{"compound": "ZrGeSiO6", "space_group": "P2", "system": "at 5 GPa", "method": "mBJ", "remark": "doubtful", "hole effective mass (harmonic mean over directions) [mₑ]": 4.088}